First-principles data

formula; system; functional; remark; quadrupole coupling C_Q of ¹⁷O [MHz]
a-InGaZnO4 at a low density of 5.24 g/cm³; "O atom (bonded to 1 Ga and 2 Zn; to 1 In, 1 Ga and 1 Zn without the defect; 3.29 Å from the defect) at an O vacancy holding one H (charge -1; as H on metal; the missing O was bonded to 1 In, 1 Ga and 1 Zn; nearest metals In at 1.5 Å, Ga at 1.7 Å, Zn at 1.9 Å, Zn at 3.4 Å and Zn at 3.4 Å)"; LAK on r2SCAN geometries; "such values missed their lab check; a learned potential made the glass; metals trap two of the electrons, and in HSE06 such forms are almost never as stable as charge +1"; -3.94